Computed values

Formula & Symmetry & Case & Method & Calculated bandgap [eV] \\
\hline
AgNbZr$_2$(110) slab & P4/mmm & 4.8 Å film & DFT-HSE06 & 0.00 \\